DFT results

Fm-3m NaF(100) on Fm-3m Ar(100) | r2SCAN+rVV10 with HSE06 band edges | valence band offset E_v(film) − E_v(substrate) 2.63 eV | conduction band offset E_c(film) − E_c(substrate) 1.05 eV
film of Fm-3m TmN(100) on R-3c NdAlO3(01-12) | r2SCAN+rVV10 | shortest distance across the interface 2.17 Å
Ti0.6La0.4O1.54N0.17 in contact with 4H-SiC | r2SCAN with hybrid band edges (remark: a learned potential made the glass; this method failed a lab check: barrier for electrons) | ΔE_c (barrier for electrons) -0.249 eV
film of Cmcm HfGe2(010) on Cmcm ZrGe2(010), lattice match 2 | r2SCAN+rVV10 | ideal work of separation 3.62 J m⁻² | shortest distance across the interface 2.86 Å | contact potential difference Φ(film) − Φ(substrate) -1.46 eV
ScSi on ZnTe(001) | r2SCAN with HSE06 band edges (remark: this method failed a lab check: a barrier's change between two contacts on one III–V crystal; this method failed a lab check: a barrier's change between two nitrides or other such compounds on Si or Ge) | n-type barrier height 0.950 eV | p-type barrier height 1.01 eV
bilayer with In2Se3-oct on top of GaSe | r2SCAN+rVV10 with HSE06 band edges (remark: this method failed a lab check: barrier for holes) | valence band offset E_v(bottom layer) − E_v(top layer) 0.440 eV
P4/nmm AcOCl(001) on Pm-3m BaSnO3(100) | r2SCAN+rVV10 | ideal work of separation 0.611 J m⁻² | shortest distance across the interface 2.68 Å | interface dipole -0.812 eV
film of F-43m AlAs(110) on Pmc2_1 ScAlN2(110) [wurtzite (10-10)] | r2SCAN+rVV10 | ideal work of separation 1.26 J m⁻² | shortest distance across the interface 1.88 Å | interface dipole 2.02 eV